First-principles data

HSE predicts that N on O's site next to Sr on Hf's site in HfO2 in Pca21 (charge 0, spin 1/2, on the O site with 3 Hf at a mean 2.10 Å, about C1 symmetry, nucleus: Hf with 7 O at 2.02 to 2.34 Å, 2.97 Å from the atom with the most spin) (remark: the electron may be partly the host's own; the isotropic part lacks core polarization) has a ¹⁷⁷Hf A-tensor eigenvalue of smallest magnitude of 9.07 MHz, a ¹⁷⁷Hf HFC principal value Aii (second largest in magnitude) of 9.32 MHz and a hafnium-177 hyperfine interaction tensor eigenvalue farthest from zero of 14.2 MHz. HSE gives the W-H pair (W_Hf–H_i) in HfZrO4 (HZO) in Pc, No. 7 (polar orthorhombic phase, Hf and Zr in alternate (001) planes, charge 0, spin 1/2, about C1 symmetry, nucleus: Hf with 7 O at 2.04 to 2.28 Å, 3.82 Å from the atom with the most spin) (remark: hardly checked against measurements for such a metal; the isotropic part lacks core polarization) a ¹⁷⁷Hf A-tensor eigenvalue of smallest magnitude of 6.02 MHz, a ¹⁷⁷Hf HFC principal value Aii (second largest in magnitude) of 6.14 MHz and a hafnium-177 hyperfine interaction tensor eigenvalue farthest from zero of 7.45 MHz.